Simulation summary

Rh4Pt (R-3m), on the lattice of Rh4Ni | r²SCAN | electronic density of states near the Fermi level (within about 0.2 eV) 1.167 states/eV per atom